Formula & Space group & Case & Theory & Remark & Result & observed \\
\hline
FeGa & Cmcm, no. 63 & - & PET-OMat-S (machine-learned potential) & not the ground state & lowest optical phonon at the zone centre (negative if imaginary) -39.82 cm⁻¹ & - \\
cubic Hf3N4 & I-43d & - & PBEsol & - & lowest optical phonon at the zone centre (negative if imaginary) 100.4 cm⁻¹ & - \\
Ca₂MgTe₃ & P3̄m1, no. 164 & - & r²SCAN & - & lowest optical phonon at the zone centre (negative if imaginary) 64.84 cm⁻¹; mean electronic relative permittivity 6.352; long-wavelength refractive index (mean over directions) 2.520; birefringence (extraordinary less ordinary index) 0.006 & - \\
Al₃PSb₂ & P3m1, no. 156 & - & PET-OMat-S (machine-learned potential) & - & lowest optical phonon at the zone centre (negative if imaginary) 44.20 cm⁻¹ & - \\
Nb₃W₂Mo₄ & P3̄m1, no. 164 & - & MACE-MPA-0 (machine-learned potential) & - & lowest optical phonon at the zone centre (negative if imaginary) 116.3 cm⁻¹ & - \\
CaRuNiGa₂ & I4̄m2, no. 119 & - & HSE06 & - & lowest optical phonon at the zone centre (negative if imaginary) 115.3 cm⁻¹ & - \\
Al₄PAsSb₂ & Pmm2, no. 25 & - & HSE06 & - & lowest optical phonon at the zone centre (negative if imaginary) 62.72 cm⁻¹ & - \\
BaSr₂Tl₃S₃Cl₃ & Cm, no. 8 & -2% equibiaxial strain in (001) & r²SCAN & - & lowest optical phonon at the zone centre (negative if imaginary) 43.95 cm⁻¹; mean electronic relative permittivity 4.193; long-wavelength refractive index (mean over directions) 2.048 & - \\
Ga6NP4As & P3m1 & - & PBEsol & - & lowest optical phonon at the zone centre (negative if imaginary) 45.94 cm⁻¹ & - \\
Pd₂AuZn₃ & P4/mmm, no. 123 & at 5 gigapascals & HSE06 & - & lowest optical phonon at the zone centre (negative if imaginary) 66.20 cm⁻¹ & - \\
hexagonal La₂O₃ & - & uniaxial [112̄0] strain of +3%, laterally clamped & PBEsol & - & lowest optical phonon at the zone centre (negative if imaginary) 99.22 cm⁻¹; mean electronic relative permittivity 4.870; long-wavelength refractive index (mean over directions) 2.207 & unstrained La2O3 (P-3m1): electronic permittivity = 4 (from refractive index squared), refractive index = 2.03 (at 589 nm, only one index listed) \\
Ca₃Mg₂Al & P4/mmm, no. 123 & - & PBEsol & - & lowest optical phonon at the zone centre (negative if imaginary) 90.64 cm⁻¹ & - \\
MnAu₂ & I4/mmm, no. 139 & using the TiAu₂ cell parameters & r²SCAN & - & lowest optical phonon at the zone centre (negative if imaginary) 100.2 cm⁻¹ & - \\
SrScRu₂Ge₂ & P4mm, no. 99 & - & PBEsol & - & lowest optical phonon at the zone centre (negative if imaginary) 104.1 cm⁻¹; resistivity from phonons at 300 K (in the basal plane) 78.07 μΩ cm; resistivity from phonons at 300 K (along c) 72.40 μΩ cm; electron-phonon coupling constant λ 0.389; electrons' mean free path at 300 K 3.377 nm & - \\
ScGaZnO₄ & R3m, no. 160 & using the InGaZnO₄ cell parameters & r²SCAN & - & lowest optical phonon at the zone centre (negative if imaginary) 106.4 cm⁻¹; mean electronic relative permittivity 4.081; long-wavelength refractive index (mean over directions) 2.020; birefringence (extraordinary less ordinary index) -0.026 & - \\
BaMg₂SeS₂ & Immm, no. 71 & uniaxially strained by -1.5% along [001] & PBEsol & - & lowest optical phonon at the zone centre (negative if imaginary) 48.35 cm⁻¹; mean electronic relative permittivity 5.544; long-wavelength refractive index (mean over directions) 2.354 & - \\